First-principles data

According to PBEsol, Mo-site Ta (site 3 of 3) in monoclinic Nb₆Mo₅Ge in C2/m, monoclinic (1 in every 10 substituted) has an electronic density of states near the Fermi level (within about 0.4 eV) of 0.660 states/eV per atom.
At the r²SCAN+SOC level, a neutral Ge monovacancy (next to 2 Ge and 2 Sn) in tetragonal SnGe₃ in I-42d, tetragonal (supercell of 32 atoms) shows an electronic density of states near the Fermi level (within about 0.4 eV) of 0.186 states/eV per atom.